Calculated properties

Task: estimate the r²SCAN result for a Co_Ba center in tetragonal perovskite BaTiO3 (remark: the perfect host is probably unstable at 0 K).
Answer: Bader charge of the Co atom (defect charge +2) 1.61 e, Bader charge of the Co atom (defect charge +1) 1.44 e and Bader charge of the Co atom (defect charge 0) 1.30 e

Task: estimate the r2SCAN+rVV10 result for a top Co atom (originally bonded to 5 Cl) carrying 1 NMe3 on CoCl2(10-14) (1.49 nm² cell).
Answer: Bader charge of the Co atom 1.23 e, total Bader charge of the ligands 0.13 e, outward displacement of the Co atom 0.48 Å, length of the Co atom's shortest bond to the surface 2.39 Å and number of the Co atom's remaining bonds to the surface 5

Task: estimate the r²SCAN result for a Co_i center in anatase (TiO2).
Answer: Bader charge of the Co atom (defect charge +3) 1.49 e, Bader charge of the Co atom (defect charge +2) 1.32 e and Bader charge of the Co atom (defect charge +1) 1.04 e

Task: estimate the r2SCAN+rVV10 result for interstitial Co in alpha-SnO in P4/nmm.
Answer: Bader charge of the Co atom (defect charge +1) 0.13 e